## CsGa3S5 [P21/c]
r²SCAN+rVV10 results
ρ: 3.57 g/cm3
energy above the convex hull of competing phases: -27 meV per atom
cohesion energy: 3.86 eV/atom

## HfZr2O [Pnna], (010) surface
r2SCAN results
γ_surf: 1.93 J/m^2

## Sc₄NbV₃Ir₈Sb₈ [No. 81]
r2SCAN results
average volume per atom: 19.7 Å³/atom

## perovskite cadmium titanate [No. 62]
HSE06, on the structure from r²SCAN, of the electrons alone, at long wavelengths results
Δn (HSE06): 0.018
HSE06 refractive index: 2.390

## Ti4RuOs3 [R-3m]
r2SCAN results
ρ: 12.29 g/cm3
energy above the convex hull of competing phases: 1 meV per atom
cohesion energy: 6.99 eV/atom
N(E_F): 0.18 per eV per atom

## MgIn₂SnP₄ [No. 121], bands: hse06, direction: fastest, kelvin: 300, field: 100, length: 50
ensemble Monte Carlo (on r²SCAN's valleys corrected by HSE06) results
peak drift velocity v_p of electrons: 2.04 10⁷ cm/s
E-field to attain 90% of max. electron velocity: 13 kV/cm
threshold field E_th for peak electron velocity: 18 kV/cm
electron drift velocity reduction from E_peak to 2E_peak: 33 %
electron drift velocity v_d at E = 100 kV/cm: 0.83 10⁷ cm/s
average carrier energy for electrons under a 100 kV/cm applied field: 0.582 eV

## ScTi₂B₂N₂ [No. 166]
r2SCAN results
ρ: 4.73 g/cm3
energy above the convex hull of competing phases: 20 meV per atom
cohesion energy: 6.69 eV/atom
N(E_F): 0.22 per eV per atom

## CsLiGa₂S₂Br₄(010) slab [No. 1]
r2SCAN results
γ_surf: 0.18 J/m^2

## Co7NiSi16 [Fm-3m]
r2SCAN results
calculated E_gap: 0.00 eV

## LuInS2 [R-3m]
r²SCAN+rVV10 results
average volume per atom: 24.1 Å³/atom

## YGe₄ [No. 65]
r2SCAN results
ratio of the two largest principal plasma energies (smaller/larger): 0.97
solar absorptivity of a planar surface: 27 %
daylight transmittance at a film thickness of 10 nm: 20 %
−Re(ε)/Im(ε) at a wavelength of 633 nm: 0.75
R at 633 nm: 73 %
variation of reflectance R with polarisation at 633 nm: 24 points

## Pt₂TlBi₃ [No. 164]
r²SCAN+rVV10 results
E_form: -0.17 eV/atom